compound & case & method & remark & Fermi contact term for ¹¹⁵In [MHz] & principal ¹¹⁵In hyperfine coupling constant of least magnitude [MHz] & ¹¹⁵In hyperfine coupling tensor principal component (intermediate in magnitude) [MHz] & principal hyperfine parameter A_ii of ¹¹⁵In (largest in magnitude) [MHz] \\
\hline
low-density a-InGaZnO4 model with ρ = 5.53 g·cm⁻³ & In atom (neighbours O at 2.09, 2.10, 2.17, 2.21, 2.32 and 2.40 Å; nearest metal Zn at 3.06 Å; 7.09 Å from the defect) at an O vacancy holding one H (charge 0; as H on metal; the missing O was bonded to 1 In, 2 Ga and 1 Zn; nearest metals Ga at 1.8 Å, In at 2.5 Å, Ga at 2.6 Å, Zn at 2.6 Å and Zn at 3.3 Å) & LAK on r2SCAN geometries & not checked against measurements; a learned potential made the glass; it may ionize in a larger cell; the isotropic part lacks core polarization; this form is never the stable one in HSE06 & 44.2 & 43.8 & 43.9 & 45.0 \\